First-principles data

crystal	system	method	remark	share of the conduction band edge on Ge [%]	spin splitting of the conduction band edge (minority minus majority) [eV]
InAlP2 (P-4m2) with Ge on 1.56% of the P sites (3.4×10²⁰ cm⁻³)	ordered alloy, periodic array of neutral dopants, at the undoped r2SCAN lattice, no spin-orbit coupling	r2SCAN	not checked against measurements	0.4	0.005